Simulation summary

compound  system  functional  remark  Arrhenius activation energy for reaction from the adsorbed state (250 °C) [eV]  log10 of the frequency factor for reaction of the adsorbed molecule in s⁻¹ at 250 °C  base-10 logarithm of the unimolecular rate constant from the adsorbed state in s⁻¹ at 250 °C
amorphous HfO2 with 6.7 OH per nm²  reaction O-H* + Hf(OiPr)4 → O-Hf(OiPr)3* + iPrOH (Hf(OiPr)4 = tetraisopropoxohafnium) at a full inhibitor layer of bis(dimethylamino)dimethylsilane (bound by SiMe2(NMe2)2 + H* → SiC4H12N* + C2H7N; 1.7 per nm²), 1.19 nm² cell, gas at 10 Pa  transition-state theory on r2SCAN+rVV10  not checked against measurements; a surface atom is drawn up, over an unknown barrier; crowded by its periodic images; from a constrained structure, not a true saddle; one patch of a glass that a learned potential made; the top may be a constrained point on the way into the layer; with estimated vibrations  1.29  11.3  -1.2